Calculated properties

transition state of the gas-phase protolysis TaCp(CO)4 + N2H4 → Ta(NH2NH)(CO)4 + CpH, singlet pathway
functional: ωB97X-D3(BJ)
Ta-C distance (breaking bond): 2.73 Å
Ta-C Mayer bond order (breaking bond): 0.66
H-N distance (breaking bond): 1.44 Å
H-N Mayer bond order (breaking bond): 0.28
Ta-N distance (forming bond): 2.18 Å
Ta-N Mayer bond order (forming bond): 1.09

the transition state of the gas-phase protolysis TaH3Cp2 + PH3 → TaH3(PH2)Cp + CpH, singlet path
functional: ωB97X-D3(BJ)
Ta-C distance (breaking bond): 2.60 Å
Ta-C Mayer bond order (breaking bond): 0.72
H-P distance (breaking bond): 1.80 Å
H-P Mayer bond order (breaking bond): 0.38
Ta-P distance (forming bond): 2.56 Å
Ta-P Mayer bond order (forming bond): 0.86

Mo [Im-3m], Ta-C pair (Ta on Mo's site and interstitial C), 108-site supercell
functional: DFT (r2SCAN)
Ta-C distance (in the most stable configuration found): 2.22 Å